The reaction Si-C + HBr → Si-Br + H-C of one molecule with one Si-C bond in non-crystalline silicon oxycarbide containing 9 atom % C but no H (simulation cell Si42C10O64) (lowest identified by screening such bonds) was studied in r²SCAN+rVV10 (remark: barely checked against measurements; the glass is a bond-switching model; probably about 0.2 eV too low, to judge by coupled cluster on molecules; the molecule may have easier ways to react), where its energy of the activated complex relative to the free gas and the bare glass equals 1.09 eV.

Within PBE0-D3(BJ) on r²SCAN+rVV10 geometries, the reaction La-O + CH3OH → La-OCH3 + H-O of one molecule with one La-O bond in amorphous La2Si2O7 (at one 2.16 Å bond picked for a low transition state and for a low product, with the attacked La bonded to 6 O, and the leaving O to 3 La at angles of 127° and 138° to the bond) (remark: barely checked against measurements; a learned potential made the glass; other bonds change too; probably about 0.2 eV too low, to judge by coupled cluster on molecules; the search is unsure in glasses with a metal; the attacked bond doesn't fully break) is found to have an energy of the activated complex relative to the free gas and the bare glass of -0.17 eV.

The reaction Si-Si + CH3OH → Si-OCH3 + H-Si of one molecule with one Si-Si bond in Si40C44H60 model of a-SiC:H at 42 at% H (3-bond average, typical sites) was studied in r²SCAN+rVV10 (remark: barely checked against measurements; the glass is a bond-switching model; probably about 0.2 eV too low, to judge by coupled cluster on molecules; many such bonds gave no path), where its energy of the activated complex relative to the free gas and the bare glass equals 2.72 eV and its transition-state energy above the molecule's lowest state beside the bond equals 1.63 eV.

The reaction Si-H + HCl → Si-Cl + H2 of one molecule with one Si-H bond in hydrogenated amorphous silicon carbonitride (SiCN:H) with 21% H (modelled as Si46N32C26H28) (at one 1.49 Å bond picked as typical, with the attacked Si bonded to 1 H, 1 N and 2 C, and the leaving H to 1 Si) was studied in PBE0-D3(BJ) on r²SCAN+rVV10 geometries (remark: barely checked against measurements; the glass is a bond-switching model; other bonds change too; this glass's gap and easiest reactions may be those of defects; probably about 0.2 eV too low, to judge by coupled cluster on molecules), where its energy of the activated complex relative to the free gas and the bare glass equals 1.24 eV and its transition-state energy above the molecule's lowest state beside the bond equals 0.59 eV.

Within rev-vdW-DF2 on r²SCAN+rVV10 geometries, the reaction Si-Si + NH3 → Si-NH2 + H-Si of one molecule with one Si-Si bond in amorphous hydrogenated silicon-rich nitride (SiN:H) with 13 atomic percent hydrogen (simulation cell Si52N56H16) (one 2.43 Å Si–Si bond picked for a low transition state, attacked Si bonded to 3 N and 1 Si, leaving Si bonded to 1 H, 2 N and 1 Si at 106°, 110° and 117° to the bond) (remark: barely checked against measurements; the glass is a bond-switching model; other bonds change too; probably about 0.2 eV too low, to judge by coupled cluster on molecules; the highest of 2 saddles; leaves out any barrier to the bond's final parting; a higher saddle may lie on the way) is found to have an energy of the activated complex relative to the free gas and the bare glass of 1.17 eV and a transition-state energy above the molecule's lowest state beside the bond of 1.52 eV.

The reaction Si-O + HBr → Si-Br + H-O of one molecule with one Si-O bond in SiO2 (amorphous, ordinary density, from bond switching) (one site chosen for a low-lying TS, d(Si–O) = 1.64 Å, ∠Si–O–Si = 113°, 4 O on the attacked Si, 2 Si on the leaving O) was studied in r²SCAN on r²SCAN+rVV10 geometries (remark: barely checked against measurements; the glass is a bond-switching model; probably about 0.2 eV too low, to judge by coupled cluster on molecules; the highest of 2 saddles), where its energy of the activated complex relative to the free gas and the bare glass equals 0.95 eV and its transition-state energy above the molecule's lowest state beside the bond equals 0.89 eV.

The reaction Si-Si + H2S → Si-SH + H-Si of one molecule with one Si-Si bond in amorphous H12Si108 (a-Si:H, 10 at.% H) (one typical bond, r = 2.41 Å, CN = 4 for the attacked Si and 4 for the leaving Si, all neighbors Si, leaving-atom angles to the bond 90°/107°/118°) was studied in PBE0-D3(BJ) on r²SCAN+rVV10 geometries (remark: barely checked against measurements; a learned potential made the glass; some cells of the glass have a lower form; probably about 0.2 eV too low, to judge by coupled cluster on molecules), where its energy of the activated complex relative to the free gas and the bare glass equals 1.32 eV.

Within RPBE//r²SCAN+rVV10, the etch step (*Ge)2(*GeI)GeI + Br(g) → (*Ge)2GeIBr + *GeI• (Br• breaking the Ge-Ge dimer bond) on Ge(100)-(2×1) passivated with one I per dimer atom (two per dimer) (1.28 nm² slab cell) (remark: r2SCAN+rVV10 missed its lab check on barriers; its electronic state is in doubt; semilocal DFT tends to lower or remove radicals' barriers; the etchant has already bound at the start; the saddle may be that of another motion; without the halogen atom's spin-orbit coupling) is found to have a transition-state energy relative to the separated reactants of 0.29 eV.

Within r²SCAN+rVV10, the etch step (*N)2SiF2 + HF(g) + HF(g) → (*N)SiF3 + *NH + HF(g) (HF breaking the Si-N back bond, with a second HF as the proton's relay; once the site has reacted with 1 HF) on amorphous Si3N4 functionalized with NH2 (4.3/nm²) and NH (4.3/nm²) (reacting Si: initial d(Si-F) = 1.59, 1.60 Å, d(Si-N) = 1.71, 1.73 Å, 1.71 Å bond broken, 1.16 nm² supercell) (remark: this method missed its lab check on barriers; a higher saddle may lie on the way; its edge-sharing tetrahedra may be unusually reactive; one patch of a glass that a learned potential made; one site of one small amorphous model; the surface is metastable, as it has a lower form) is found to have a transition-state energy relative to the separated reactants of -0.45 eV and an energy barrier for the back reaction from the adsorbed product complex of 1.14 eV.